We ran hybrid DFT (HSE06) on a nearest-neighbor Hᵢ–Va_Hf pair in monoclinic HfO₂ (spin state with total moment 1 μB for defect charge -2 and 0 μB for defect charge -3) (remark: one charge is never the lowest (negative U); such values missed their lab check) and found that its relaxation energy (charge -2, from the geometry of charge -3) is 1.19 eV and its relaxation energy (charge -3, from the geometry of charge -2) is 1.72 eV. We ran hybrid DFT (HSE06) on a nearest-neighbor Hᵢ–F_O pair in α-quartz SiO₂ (total magnetic moment 0 μB for q = +2 and 1 μB for q = +1, metastable configuration at q = +1) (remark: one charge is never the lowest (negative U); the pair isn't bound at some charges; from an extrapolated curve; such values missed their lab check) and found that its relaxation energy (charge +1, from the geometry of charge +2) is 3.24 eV.